DFT results

According to PET-MAD-S 1.6+D3(BJ) (machine-learned potential), WMoO4 (space group P-6m2) (-1% uniaxial strain along [1-100]) has a ΔE vs. the undeformed cell of 1.468 meV per atom and an applied uniaxial stress (σ > 0 for tension) of -4.397 GPa.
At the DFT-PBE level, orthorhombic Ti$_{2}$NbCo$_{2}$Al$_{3}$ (space group Pmm2, #25) (uniaxial [100] strain of -3.6%) shows a distance from Nb to its farthest first-shell neighbor of 2.855 Å and a ⟨ε$_{⊥}$⟩ of 1.452 %.
According to DFT-PBE, rhombohedral CrVO$_{3}$ (space group R3c, #161) (+3% shear deformation between [1$\bar{1}$00] and [11$\bar{2}$0]) has a magnetic moment of 0.2 μ_B/atom.
According to DFT-PBEsol, trigonal Ni$_{3}$AgIn$_{6}$ (space group P3m1, #156) (-3.6% (11$\bar{2}$0) biaxial strain) has an out-of-plane strain normal to (11$\bar{2}$0) of 3.473 %.
At the DFT-PBEsol level, tetragonal VSiO$_{4}$ (space group I4$_{1}$md, #109) shows a volume per atom of 9 Å³/atom.
According to DFT-PBE, Mg2CdZn5Se8 (space group R3m) has a volume per atom of 25 Å³/atom.
According to DFT-PBEsol, rhombohedral AlNi (space group R$\bar{3}$m, #166) (+4.5% (0001) biaxial strain) has an out-of-plane strain normal to (0001) of -2.385 %.
At the DFT-PBEsol level, tetragonal Sr$_{2}$TiVO$_{6}$ (space group P4/mmm, #123) shows a volume per atom of 11 Å³/atom.
According to DFT-r2SCAN, marcasite-type RuSb2 (space group Pnnm) (+2% biaxial strain in the (001) plane) has a ΔE vs. the undeformed cell of 16.48 meV per atom and a mean biaxial stress (tension positive) of 5.975 GPa.
At the PBE0@PBE level, monoclinic Zn$_{10}$SSe$_{8}$Te (space group Cm, #8) (-1% (001) biaxial strain) shows a calculated E$_{g}$^dir of 2.664 eV.
At the DFT-PBEsol level, LuH3O3 (space group P63) (+3% biaxial strain in the (11-20) plane, other dimensions held) (remark: doubtful: a control may not isolate what it is meant to, or may not be quite as described) shows a hole conductivity effective mass (directional harmonic mean) of 1.011 m_e.
At the GFN1-xTB (tight binding) level, monoclinic ordered MoS$_{0.25}$Se$_{1.75}$ (space group Cm, #8) (uniaxial [010] strain of +1.6%) (remark: doubtful: it relaxed to a cell whose proportions differ from the given one's by over 8%) shows a hole conductivity effective mass (directional harmonic mean) of 1.235 m_e, a ΔE vs. the undeformed cell of 1.847 meV per atom and an applied uniaxial stress (σ > 0 for tension) of 1.813 GPa.